The vacancy–La complex (VO–LaAl) in alpha-alumina (spin-polarized, total moment 0 μB at charge state +2 and 1 μB at charge state +1, not the lowest-energy structure but a metastable one at charge state +2) was studied in DD-r2SCAN, where its transition level above valence band (+2/+1) equals 4.88 eV and its transition level below conduction band (+2/+1) equals 5.27 eV.